DFT results

At the DFT-r2SCAN level, In₂Sc₃N₅ in R3m, No. 160 shows an εs of 11.9.
According to DFT-PBEsol, CaSnWO₆ in P312, No. 149 has an εs of 18.8.
At the DFT-r2SCAN level, SrAlGaS₂Se₂ in Ama2, No. 40 shows an εs of 8.9.
According to DFT-r2SCAN, AuAsO2 in P21/m (+1.6% biaxial strain in the (001) plane, other dimensions held) (remark: doubtful: this method may have relaxed the cell to another structure than the given one) has an εs of 13.4.
At the r2SCAN+D3(BJ)-ATM level, ZnInGaSe₄ in I4̄, No. 82 shows an εs of 10.2.
When Mg2SiO4 (Pnma) at ambient pressure is measured, the static permittivity is 6.22. According to DFT-r2SCAN, Mg₂SiO₄ (magnesium orthosilicate) in I4̄2d, No. 122 (at 3 GPa) has an εs of 8.5.
According to DFT-PBEsol, InAlP₂ in R3m, No. 160 (+3% biaxial strain parallel to (112̄0)) (remark: doubtful) has an εs of 12.7.
According to DFT-r2SCAN, NaLi₂AgHfS₄ in P4̄2m, No. 111 has an εs of 6.1.
At the DFT-r2SCAN level, Cd₂Zn₃S₂Se₃ in Imm2, No. 44 (+0.5% biaxial strain parallel to (001)) shows an εs of 9.6.
According to DFT-r2SCAN, K₃H₂Br in P3̄m1, No. 164 has an εs of 6.7.
At the DFT-r2SCAN level, Ca₄As₂ClI in R3̄m, No. 166 shows an εs of 13.3.
At the DFT-PBEsol level, SnSeS in I2₁2₁2₁, No. 24 shows an εs of 12.2.
At the DFT-r2SCAN level, Mg₃Zn₂Te₅ in I4̄m2, No. 119 (+2.25% strain applied along the [001] axis) shows an εs of 8.7.
According to r2SCAN+D3(BJ), BaB₂GeO₆ in R3̄, No. 148 has an εs of 9.6.
At the DFT-r2SCAN level, Li₂TlBiI₄Br₂ in P1, No. 1 shows an εs of 14.8.
According to DFT-PBEsol, BaSeI in Immm, No. 71 has an εs of 7.5.
At the DFT-PBEsol level, BaSr₂Pb₃Se₄S₂ in C2, No. 5 shows an εs of 30.5.
According to DFT-PBEsol, Y₂Se₃ (yttrium sesquiselenide) in C2/m, No. 12 has an εs of 17.8.
At the DFT-r2SCAN level, Na₂LaYTe₄ in P2/m, No. 10 shows an εs of 14.3.
According to DFT-PBEsol, Rb₂HfCl₂Br₄ in C2/m, No. 12 has an εs of 8.8.
According to DFT-PBEsol, Ga₂Se₂Te in I4₁md, No. 109 (+4.5% biaxial strain parallel to (100)) (remark: doubtful) has an εs of 9.8.
At the DFT-PBEsol level, BaCa₄Te₅ in C2/m, No. 12 shows an εs of 13.0.
At the DFT-PBEsol level, Ba₂CaSe₃ in P3̄m1, No. 164 shows an εs of 13.4.
According to DFT-PBEsol, Cd2HgZnS4 in P3m1 (remark: doubtful) has an εs of 12.1.